First-principles data

According to DFT (r2SCAN), Al2 Am1 O6 Pu1 (space group Cm) has a plutonium site moment of 4.40 μ_B and an americium site moment of 5.67 μ_B.

According to DFT (r2SCAN), Cu4 La1 Pd8 (space group I4/mmm) has a La 5d projected DOS at the Fermi level (states/eV per La atom) of 0.31, a La 4f projected DOS at the Fermi level (states/eV per La atom) of 0.015, a Pd 4d projected DOS at the Fermi level (states/eV per Pd atom) of 0.33 and a Cu 3d projected DOS at the Fermi level (states/eV per Cu atom) of 0.11.

At the DFT (r2SCAN) level, Ge1 Ni4 Sb3 Y2 (space group P-4m2) shows a ħω_p (intraband, unscreened) of 4.01 eV, an unscreened plasma energy (minimum over polarisation directions) of 3.10 eV, a ħω of the lowest plasmon of 16.18 eV, a solar absorptance at zero transmittance of 45 %, a visible light transmittance of a 10 nm film of 27 % and a width of the energy range where the principal components of Re ε differ in sign of 0.00 eV.

According to r²SCAN+rVV10, As4 Be1 Cd1 Sn2 (space group I-42m) has a bulk modulus K of 64 GPa.

At the DFT (r2SCAN) level, Al1 Fe1 Ir1 Zr1 (space group F-43m) shows a band gap pressure coefficient of 5.0 meV/GPa, a calculated change in band gap per unit volumetric strain of -1.04 eV and a hydrostatic bulk modulus of 206 GPa.

According to DFT (r2SCAN), Al6 Cu1 La1 (space group P4/mmm) has a lanthanum electric field gradient (Vzz) of 5.59 ×10²¹ V/m², a quadrupole asymmetry parameter for lanthanum of 0.00, a magnitude of CQ(La) of 27.9 MHz, a highest zero-field quadrupole resonance frequency of the La nuclei of 5.97 MHz, a copper electric field gradient (Vzz) of 1.83 ×10²¹ V/m² and a quadrupole asymmetry parameter for copper of 0.00.

According to DFT (r2SCAN), Ag2 Ba1 Ge1 Sn1 (space group I4mm) has an elastic stiffness constant C11 of 103 GPa, an elastic stiffness constant C12 of 25.7 GPa, an elastic stiffness constant C13 of 44.7 GPa, an elastic stiffness constant C33 of 92.0 GPa, an elastic stiffness constant C44 of 32.2 GPa and an elastic stiffness constant C66 of 23.8 GPa.

According to DFT (r2SCAN), O6 Pt2 Rh1 Zn1 (space group Cmmm) has a NN Rh–O separation of 1.95 Å, a NN Pt–O separation of 2.01 Å and a NN Zn–O separation of 2.16 Å.

According to DFT (r2SCAN), Au4 Ti1 Zn5 (space group P4/mmm) has a plasma frequency of 5.97 eV, a root-mean-square Fermi velocity of 8.74 ×10⁵ m/s, a product of resistivity and mean free path of 12.7 ×10⁻¹⁶ Ω m², a smallest principal plasma frequency of 4.80 eV, a highest plasma frequency ωp in any direction of 6.47 eV and a ρ × λ (best axis) of 11.1 ×10⁻¹⁶ Ω m².

At the DFT (r2SCAN) level, Al2 Pd8 Zr1 (space group C2/m) shows a mean atomic volume of 15.2 Å³/atom.

According to DFT (r2SCAN), Ca1 F6 Ru1 (space group R-3) has a ruthenium site moment of 1.19 μ_B.

According to r²SCAN+U shifted to the HSE06 gap, C1 K1 O5 U1 (space group P63/mmc) has a photon energy at which the direct absorption coefficient reaches 1 μm⁻¹ of 4.91 eV, a calculated energy difference ΔE (absorption onset minus band gap) of 1.64 eV, a photon energy at which the direct absorption coefficient reaches 10 μm⁻¹ of 7.16 eV, an α at 589 nm (direct transitions only) of 0.00 per μm and an ideal PCE at 0.5 μm absorber thickness (direct transitions only) of 0.0 %.

According to DFT (r2SCAN), ThNi2H2 (space group P6/mmm) has a L* of 82, an a* of 0.00, a yellowness (b*) of 8 and a chroma C* of 8.

According to DFT (r2SCAN), As4 Cu3 Pt1 Sr2 (space group P-4m2) has an avg. Bader vol. (Sr) of 17.8 Å3, an avg. Bader vol. (Pt) of 22.6 Å3, an avg. Bader vol. (Cu) of 14.3 Å3 and an avg. Bader vol. (As) of 22.1 Å3.

At the hybrid DFT (HSE06) level, Br4 Fe1 K2 (space group P-1) shows a largest sphere-integrated Fe moment magnitude of 3.53 μ_B.

At the DFT (r2SCAN) level, Hf4GaSiC2 (space group P-6m2) shows a resistivity–mean free path product along the worst axis of 20.7 ×10⁻¹⁶ Ω m².

At the r²SCAN+U level, ZnNiSnO4 (space group Imma) shows a net spin moment of 0.00 μB/atom.

At the DFT (r2SCAN) level, the 193Ir Mössbauer spectrum of Na3Pd3IrO8 (space group C2/m) shows an Ir isomer shift δ (vs. Ir metal) of 0.07 mm/s.

At the r²SCAN+U level, Am1 Ca1 Fe1 O4 (space group Cmc21) shows a net spin moment of 0.86 μB/atom.

According to DFT (r2SCAN), SrCaAl4O8 (space group Imm2) has a m*h,∥c of 2.4 m_e, a hole effective mass along [010] of 7.5 m_e and a hole effective mass along the a axis of 11 m_e.

According to r²SCAN with spin–orbit coupling, Ca1 Mo1 O4 (space group C2/m) has a valence-band spin splitting of 0.00 meV, a linear-in-k valence-band spin-splitting parameter of 0.00 eV Å, a conduction band spin-splitting energy of 0.00 meV and a conduction-band spin-splitting constant α of 0.00 eV Å.

At the hybrid DFT (HSE06) level, NaHfAsSe (space group R3m) shows a calculated smallest direct gap of 1.96 eV, a calculated electronic band gap Eg with SOC included of 0.83 eV and a calculated direct band gap with SOC of 1.76 eV.

At the DFT (r2SCAN) level, Ge1 Hf3 N1 (space group Cmcm) shows a nitrogen 2p occupation number per atom of 4.1 and a barycentre of the filled part of the N 2p band referenced to the Fermi energy of -5.27 eV.

At the DFT (r2SCAN) level, In2 Pd5 Y1 (space group I4/mmm) shows a resistivity–mean free path product along the worst axis of 25.9 ×10⁻¹⁶ Ω m².